Computed values

orthorhombic rhodium silicide, no grain boundaries, completely diffuse surface scattering, orientation average / RPBE + a Boltzmann size-effect model (remark: not checked against measurements; its bulk resistivity comes from a calculation that missed its lab check) / thin-film resistivity at 295 K (5 nm thick) 192 μΩ cm / thin-film resistivity at 295 K (10 nm thick) 158 μΩ cm / thin-film resistivity at 295 K (20 nm thick) 141 μΩ cm / thin-film resistivity at 295 K (50 nm thick) 131 μΩ cm
monoclinic HfO₂(1̄11) hydroxylated to 2.3 bridged and 2.3 terminal OH groups/nm², N atom (in C3H9HfNO; bonded to 2 C and Hf) of the adsorbed product of the step (O)2Hf(NEtMe)2* + H2O → (O)2Hf(NEtMe)(OH)* + HNEtMe (earlier: Hf(NEtMe)4 binds at O-H and loses NEtMe as HNEtMe, then the grafted group loses NEtMe as HNEtMe to another O-H), coverage = 0.76/nm2 / r²SCAN ΔSCF on r²SCAN+rVV10 geometries (remark: its lab check passed, but had no case like this; the product may have lower forms) / core-level N 1s binding energy (from the vacuum level of the adsorbate-free surface, calibrated to one measured line) 402.69 eV
Rh₇B₃ [P6₃mc, #186], after r2SCAN structural relaxation / PBEsol + Boltzmann transport with a constant mean free path (remark: the same calculation in r2SCAN missed its lab check) / apparent carrier density from the size of the mean Hall coefficient at 295 K 9.33 ×10²² cm⁻³ / Hall mobility at 295 K per nm of mean free path 0.472 cm²/(V s)
reaction C2* → 2 C* on Co/Si-terminated CoSi(100) precovered with 15.4 Si per nm², slab cell with a surface area of 1.17 nm² / rev-vdW-DF2 (remark: this method missed its lab check on clean surfaces' barriers; the surface itself rearranges; the layer rearranges into a higher form than its reference, and a lower one may exist) / activation barrier from the adsorbed reactant 1.17 eV / reverse activation barrier from the separately adsorbed products 1.95 eV / energy of the transition state less that on the clean surface, both relative to the gas -1.22 eV